Computed values

* intermetallic Pt5Au (space group P4/mmm), biaxially strained by -2.4% in the (001) plane: SevenNet-0 (machine-learned potential) (remark: without LO-TO splitting) top zone-centre optical mode 122 1/cm
* TaMoW2 (space group Fm-3m): r²SCAN (remark: without LO-TO splitting) top zone-centre optical mode 226 1/cm
* Zn4SSe3 (space group P-43m): GGA-PBEsol (remark: without LO-TO splitting) top zone-centre optical mode 287 1/cm
* intermetallic FeZn2 (space group Cmcm): r²SCAN (remark: without LO-TO splitting) top zone-centre optical mode 265 1/cm
* cesium cobalt phosphide (CsCo2P2) (space group I4/mmm), -1.6% axial strain in the [001] direction: HSE (remark: without LO-TO splitting) top zone-centre optical mode 417 1/cm
* intermetallic CoPdAg2In (space group P3m1): GGA-PBEsol (remark: without LO-TO splitting) top zone-centre optical mode 216 1/cm
* intermetallic TaAgAl (space group Imma): EAM (force field) (remark: without LO-TO splitting) top zone-centre optical mode 417 1/cm
* intermetallic W2NiAl3 (space group R-3m), in the unit cell of Ta2NiAl3: r²SCAN (remark: without LO-TO splitting) top zone-centre optical mode 563 1/cm
* intermetallic MgYScIn (space group F-43m): AM05 (remark: without LO-TO splitting) top zone-centre optical mode 240 1/cm
* magnesium cadmium telluride (Mg2Cd3Te5) (space group I-4m2): r²SCAN (remark: without LO-TO splitting) top zone-centre optical mode 278 1/cm
* L10 CoPt (space group P4/mmm): SevenNet-l3i5 (machine-learned potential) (remark: without LO-TO splitting) top zone-centre optical mode 223 1/cm
* In2Al4N3P3 (space group P3m1): GGA-PBEsol (remark: without LO-TO splitting) top zone-centre optical mode 691 1/cm